DFT results

face-centered cubic Tc, (001) face, film 11.6 angstroms in thickness / DFT-PBE / work function: 4.5 eV; vs measured: Tc (P63/mmc): work function 4.88 eV (polycrystal)
SnCuO2 (P4mm, #99), 2D slab, 1 monolayer / DFT (LDA) (remark: doubtful) / work function: 5.5 eV
Co3Ge2 (P-6m2, #187), (11-20) face, film 7.7 angstroms in thickness / DFT-PBE / work function: 4.8 eV
BaSi (Cmcm, #63), (100) face, film 4.9 angstroms in thickness / DFT-r2SCAN / work function: 2.3 eV
CoTe2 (P-3m1), sheet, 4 layers / DFT (LDA) / work function: 5.0 eV
TiTaC (Imma, #74), (110) face, film 8.7 angstroms in thickness / DFT-r2SCAN / work function: 4.1 eV
ordered Sb2Se1.5Te1.5 (C2/m, #12), (010) face, film 6.2 angstroms in thickness / DFT-PBEsol / work function: 4.8 eV
Y2BNBr2, P_N in a sheet, 1 out of 4 / PW91 (remark: doubtful) / work function: 4.5 eV